{"compound": "orthorhombic Li8BaSrB4O12", "space_group": "Cmmm", "method": "PBEsol", "hole mass (harmonic mean over directions) [m_e]": 2.334}
{"compound": "tetragonal Ba2ZrTiO6", "space_group": "P4/mmm", "system": "+1% equibiaxial strain in (110)", "method": "r2SCAN", "remark": "doubtful", "hole mass (harmonic mean over directions) [m_e]": 1.377}
{"compound": "tetragonal TlNaI2", "space_group": "P4/mmm", "method": "LDA", "hole mass (harmonic mean over directions) [m_e]": 0.534}
{"compound": "chalcopyrite AgInS2", "space_group": "I-42d", "system": "+1% biaxial strain in the (110) plane", "method": "PBEsol", "remark": "doubtful: the gap is so narrow that the bands may be inverted", "hole mass (harmonic mean over directions) [m_e]": 0.144}
{"compound": "Ag2CO3", "space_group": "P-1", "system": "on the lattice of Na2CO3", "method": "r2SCAN", "hole mass (harmonic mean over directions) [m_e]": 1.349}
{"compound": "MgCdGe2O4", "space_group": "P4mm", "method": "PBE", "hole mass (harmonic mean over directions) [m_e]": 0.977}
{"compound": "ilmenite-type MnNiO3", "system": "uniaxial strain ∥ [1-100]: +4.5%, transverse dimensions constant", "method": "PW91", "remark": "not the ground state", "hole mass (harmonic mean over directions) [m_e]": 1.784, "largest spin moment on one atom [μB]": 2.954, "experimental value": "unstrained MnNiO3 (R-3): ordered moment 2.2 μB (for Mn, neutron diffraction)"}
{"compound": "trigonal HfGeSi2O8", "space_group": "P3m1", "system": "3 GPa", "method": "PBE", "hole mass (harmonic mean over directions) [m_e]": 1.753}
{"compound": "Ga5AlN6", "space_group": "Cm", "system": "+3% biaxial strain in the (100) plane", "method": "PBEsol+D3(BJ)", "hole mass (harmonic mean over directions) [m_e]": 0.406}
{"compound": "trigonal Ba3Si6N4O9", "space_group": "P3", "system": "-3% equibiaxial strain in (0001)", "method": "PBEsol", "remark": "doubtful", "hole mass (harmonic mean over directions) [m_e]": 7.831}
{"compound": "ilmenite MgTiO3", "method": "PBE", "remark": "doubtful", "hole mass (harmonic mean over directions) [m_e]": 2.358}
{"compound": "orthorhombic ScTaO4", "space_group": "Cmc21", "method": "r2SCAN", "remark": "doubtful", "hole mass (harmonic mean over directions) [m_e]": 1.906}